Simulation summary

h-boron nitride, C–B defect pair (C_{N}–B_{N}), at the measured lattice, charge 0, spin 1/2, about C1 symmetry, nucleus: B with 2 N at 1.42 Å and 1 B at 1.60 Å, 1.6 Å from the atom with the most spin; HSE; nuclear quadrupole coupling constant of ¹¹B: 4.34 MHz; electric field gradient asymmetry parameter: 0.22; N↑ − N↓ in the atom's Voronoi cell: 0.057 electrons; s-orbital spin population in the atom's PAW sphere: 0.002 electrons; N_p↑ − N_p↓ in the atom's PAW sphere: 0.023 electrons
β-silicon carbide, B–B defect pair (B_{Si}–B_{C}), 3C polytype, charge +1, spin 1/2, about Cs symmetry, nucleus: B with 3 C at 1.64 Å, part of the defect, 2.51 Å from the atom with the most spin; r2SCAN on HSE06 geometries (remark: probably depends on the cell's size); nuclear quadrupole coupling constant of ¹¹B: 3.80 MHz; N↑ − N↓ in the atom's Voronoi cell: 0.003 electrons
B1 magnesium oxide, Na–B defect pair (Na_{Mg}–B_{Mg}), charge +1, spin 1/2, about C1 symmetry, nucleus: B with 3 O at 1.38 to 1.41 Å and 3 Mg at 2.41 to 2.45 Å, part of the defect, 2.96 Å from the atom with the most spin; r2SCAN on HSE06 geometries; nuclear quadrupole coupling constant of ¹¹B: 3.47 MHz; N↑ − N↓ in the atom's Voronoi cell: -0.001 electrons